Calculated properties

SCAN gives the point defect Fe(Co) in Co2Al3 (space group C2/m, No. 12) (25% Fe-doped) a density of states within about 0.4 eV of the Fermi level of 0.506 states/eV per atom.
DFT (PBE) gives the (0001) surface of WPb2 (space group P6222) (7.6 Å film) a mean distance to the nearest neighbour of 2.906 Å, a distance between the film's outermost nuclei of 5.589 Å and a shortest distance between two atoms of 2.729 Å.
PET-MAD-S 1.6+D3(BJ) (machine-learned potential) predicts that HfSn3Zr4S16 (space group C2/m, No. 12) has a bulk modulus of 35 GPa.
HSE06@PBE predicts that WMoS2Te2 (space group Cm, No. 8) has a calculated band gap of 1.3 eV.
PBE+D3 predicts that an AuInSn(10-11) slab (space group R-3m, No. 166) (t_film = 8.0 Å) has a density of states within about 0.2 eV of the Fermi level of 0.345 states/eV per atom.
DFT (PBEsol) gives Pt substituting for Pd in sudburyite (PdSb) (space group P63/mmc) (1 in 16) a substitution energy of 0.1 eV.
DFT (PBE) gives Ta5V (space group P2/m, No. 10) a density of states within about 0.4 eV of the Fermi level of 1.361 states/eV per atom.
MACE-MPA-0 (machine-learned potential) gives AuCuSn2 (space group Pnnm, No. 58) a lowest optical phonon at the zone centre (negative if imaginary) of 25.05 cm⁻¹.
SevenNet-l3i5 (machine-learned potential) gives the point defect V(Te)^× in Te-I (supercell size: 27 atoms, reference: pure elements) (remark: doubtful: it includes the strain energy of another functional's geometry) a formation energy of 0.4 eV. Experimentally, Te (P3121) has a vacancy formation energy of 0.8 eV (single crystal, approximate, from quenched-in acceptor concentration attributed to vacancies, quenching).
DFT (PBEsol) predicts that a sheet of Bi3SbO4Br4 (remark: doubtful) has an ionization potential of 6.5 eV.
DFT (PBEsol) predicts that a Ta2NbSi6(0 0 1) slab (space group C222, No. 21) (t_film = 13.1 Å) has a density of states within about 0.2 eV of the Fermi level of 0.653 states/eV per atom.
DFT (PBEsol) predicts that the point defect Zn(Al) in Li3Al2 (space group R-3m, No. 166) (25% Zn-doped) has a density of states within about 0.4 eV of the Fermi level of 0.243 states/eV per atom.
PBE+D3(BJ) predicts that a neutral Se vacancy (site 2 of 4) in NbW3Se8 (space group Pmm2) (24-atom cell) (remark: doubtful) has a density of states within about 0.4 eV of the Fermi level of 0.197 states/eV per atom.
DFT (PBE) predicts that SnSi4C3Ge2 (space group R3m, No. 160) has a volume of 16 Å³/atom.
DFT (PBEsol) gives NaAgAu2F8 (space group I422) a density of 6.564 g/cm³, a mean distance to the nearest neighbour of 2.029 Å, a lattice constant a of 5.687 Å, a lattice constant c of 10.59 Å, a mean distance from Ag to its 8 nearest neighbours of 2.473 Å and a mean distance from Na to its 8 nearest neighbours of 2.461 Å.
PW91 gives a sheet of BiSb3Te6 (space group Cm, No. 8) (2-layer) an ionization potential of 4.8 eV.